the reaction TiI3* → TiI2* + I* on Al-terminated Al3Ti(110) was studied in harmonic transition-state theory on r2SCAN+rVV10//rev-vdW-DF2 (remark: the same calculation in rev-vdW-DF2 missed its lab check on barriers), where its log10(kf/s⁻¹) at 200 °C equals 8.9, its log10(kf/s⁻¹) at 300 °C equals 9.5, its log10(kf/s⁻¹) at 400 °C equals 9.9 and its log10 of the backward rate constant in site⁻¹ s⁻¹ at 300 °C and unit coverages equals 10.4. Within r2SCAN ΔSCF on r2SCAN+rVV10 geometries, a Si atom (in C2H6ClSi; bonded to 2 C and Cl, and to 2 Ru of the surface) of reacted SiMe2Cl2 (split into C2H6ClSi (on Ru) and Cl (on Ru)) on bare Ru(0001) (coverage 0.99 per nm²) (remark: not checked against measurements; other products may be lower) is found to have a core-level Si 2p3/2 binding-energy shift (relative to Si bonded to 2 C and 2 Cl in gaseous SiMe2Cl2, after adding the adsorbate-free surface's work function) of -2.86 eV, an initial-state part of the Si 2p3/2 shift (relative to Si bonded to 2 C and 2 Cl in gaseous SiMe2Cl2, after adding the adsorbate-free surface's work function) of -0.05 eV and a final-state (screening) part of the Si 2p3/2 shift (relative to Si bonded to 2 C and 2 Cl in gaseous SiMe2Cl2, after adding the adsorbate-free surface's work function) of -2.81 eV. The Al_Hf–F_O pair in monoclinic HfO2 (P21/c, monoclinic) (charge 0, on the O site with 3 Hf at 2.04 to 2.14 Å, atom: Hf with 6 O at 2.03 to 2.22 Å and 1 F at 2.16 Å, 2.2 Å from the defect) was studied in PBEsol ΔSCF on r2SCAN geometries (remark: such values missed their lab check, which had only other elements; the frozen core may make Hf's shifts 10 to 20% too large), where its Hf 4f core-level shift relative to the perfect crystal equals 0.30 eV. zinc blende AlN with Sc on 66.7% of the cation sites (stress-free, one quasi-random Sc32Al16N48 cell) was studied in r2SCAN+rVV10, where its unit-cell edge length a equals 4.697 angstrom. Within rev-vdW-DF2, the decomposition of adsorbed Ti(CH3CH(CH2)CH3)Br3 to adsorbed TiBr3 and CH3CH(CH2)CH3 on the aluminum-terminated (110) surface of γ-TiAl (remark: this method puts whole depositions too far uphill) is found to have a ΔEr (each adsorbed species calculated separately) of 0.22 eV. Within DFT (r2SCAN), RuAl (Pm-3m) (in shear on (123) along [-1-11], other stresses relaxed) (remark: not checked against measurements; approximate; only a few wavevectors were tested) is found to have a Cauchy stress at the first lattice instability (soft-phonon type) of 16.3 GPa and a shear strain (engineering) at the first loss of stability of 19.3 %. MnCp2 adsorbed on bare Cu(111) (intact molecule, surface coverage 1.14 nm^-2) was studied in rev-vdW-DF2 (remark: the same calculation in r2SCAN+rVV10 missed its lab check), where its energy of adsorption, negative when adsorption is favorable equals -0.62 eV. Within PBEsol (partly with r2SCAN force constants) + T-matrix and Boltzmann transport, interstitial Mg in zinc-blende GaP (F-43m) (charge +2, no free-carrier scattering, 1e20 defects/cm³) (remark: the same calculation in r2SCAN missed its lab check on dopants that give free carriers; the defect's scattering is probably a little low) is found to have an average phonon-defect scattering rate at 0.5 THz of 0.0047 ns⁻¹, an average phonon-defect scattering rate at 1 THz of 0.10 ns⁻¹, an average phonon-defect scattering rate at 1.5 THz of 0.95 ns⁻¹, an average phonon-defect scattering rate at 2 THz of 7.6 ns⁻¹ and an average phonon-defect scattering rate at 3 THz of 73 ns⁻¹.